Within r2SCAN+rVV10, a short-circuited TaC(110)/wurtzite AlN(0001)/TaC(110) capacitor (8 cation planes thick, rock-salt TaC strained to fit the film, abrupt single-domain model, at the interface that the polarization points away from) (remark: not checked against measurements; an electrode reconstructed) is found to have an areal density of contacts from the film's Al to the electrode's Ta of 14.4 per nm², a shortest length of contacts from the film's Al to the electrode's Ta of 2.72 Å and a mean length of contacts from the film's Al to the electrode's Ta of 3.09 Å.